DFT results

We ran LDA on FePtPdNi intermetallic (I-4m2, No. 119) and found that its mean density of states in a window of roughly ±0.2 eV centred on E_F is 1.007 states/eV per atom, its average Fermi velocity is 2.765 10⁵ m/s, its spin polarisation near the Fermi level is -45.09 % and its largest local magnetic moment (spin contribution) is 3.015 Bohr magnetons. We ran MS-PBEl on NbTi2SSe5 (P3m1) (+2% biaxial strain in the (0001) plane) and found that its mean density of states in a window of roughly ±0.2 eV centred on E_F is 0.425 states/eV per atom. We ran HSE06 on Ta3W3Ru2 (Immm) and found that its mean density of states in a window of roughly ±0.2 eV centred on E_F is 0.777 states/eV per atom. We ran PBEsol on In2AlNAs2 (P-3m1) and found that its mean density of states in a window of roughly ±0.2 eV centred on E_F is 0.351 states/eV per atom, its Hill shear modulus is 34.07 GPa, its Hill-averaged Young's modulus is 91.25 GPa, its elastic stiffness c11 is 136.1 GPa, its elastic stiffness c12 is 85.22 GPa and its elastic stiffness c13 is 65.96 GPa. We ran r²SCAN on Cd2Sn2ZnSe5 (R3m) and found that its mean density of states in a window of roughly ±0.2 eV centred on E_F is 0.073 states/eV per atom. When MoPd intermetallic (Pm-3m, No. 221) is calculated with OFR2, the mean density of states in a window of roughly ±0.2 eV centred on E_F is 1.684 states/eV per atom, the average Fermi velocity is 3.435 10⁵ m/s and the ΔE (vs. Pmma phase) is 512.2 meV atom⁻¹. We ran r²SCAN on SnSe3 (P4/nmm) (remark: doubtful: it relaxed to a cell whose proportions differ from the given one's by over 8%) and found that its mean density of states in a window of roughly ±0.2 eV centred on E_F is 0.324 states/eV per atom. When FeIr2Co intermetallic (Pmmn, No. 59) (biaxially strained by +2% in the (001) plane, cell otherwise fixed) is calculated with MS-B86bl, the mean density of states in a window of roughly ±0.2 eV centred on E_F is 0.927 states/eV per atom, the spin polarisation near the Fermi level is 49.32 % and the largest local magnetic moment (spin contribution) is 2.571 Bohr magnetons. We ran r²SCAN on Ni2Co7 intermetallic (Immm, No. 71) (cell parameters taken from Ni2Cu7) and found that its mean density of states in a window of roughly ±0.2 eV centred on E_F is 0.828 states/eV per atom, its spin polarisation near the Fermi level is -68.58 % and its largest local magnetic moment (spin contribution) is 2.009 Bohr magnetons. We ran SCAN on MgCoCu2B (magnesium cobalt copper boride) (P4/mmm, No. 123) and found that its mean density of states in a window of roughly ±0.2 eV centred on E_F is 0.569 states/eV per atom. We ran HSE06 on Ag2S3 (silver sulfide) (Immm, No. 71) and found that its mean density of states in a window of roughly ±0.2 eV centred on E_F is 0.219 states/eV per atom. We ran HSE06 on ScPt5Sb (scandium platinum antimonide) (P4/mmm, No. 123) (uniaxially strained by +2.4% along [100]) and found that its mean density of states in a window of roughly ±0.2 eV centred on E_F is 0.095 states/eV per atom, its strain energy is 5.050 meV atom⁻¹ and its uniaxial tensile stress (negative in compression) is 4.104 GPa. We ran SG4 on CaIrPb2 intermetallic (Cmcm, No. 63) (biaxially strained by +1% in the (001) plane) and found that its mean density of states in a window of roughly ±0.2 eV centred on E_F is 0.520 states/eV per atom. When Hf6CoGa2 intermetallic (P-62m, No. 189) (under 16 GPa) is calculated with LDA, the mean density of states in a window of roughly ±0.2 eV centred on E_F is 0.974 states/eV per atom. We ran r²SCAN on Zr6SiAs2 (P-62m, No. 189) (cell parameters taken from Zr6SiSb2) and found that its mean density of states in a window of roughly ±0.2 eV centred on E_F is 0.363 states/eV per atom, its Hill shear modulus is 58.96 GPa, its Hill-averaged Young's modulus is 144.9 GPa, its elastic stiffness c11 is 167.1 GPa, its elastic stiffness c12 is 59.85 GPa and its elastic stiffness c13 is 45.78 GPa. When BaEuIrZn6 intermetallic (P3m1, No. 156) is calculated with r²SCAN, the mean density of states in a window of roughly ±0.2 eV centred on E_F is 0.543 states/eV per atom, the spin polarisation near the Fermi level is 19.66 % and the largest local magnetic moment (spin contribution) is 6.883 Bohr magnetons.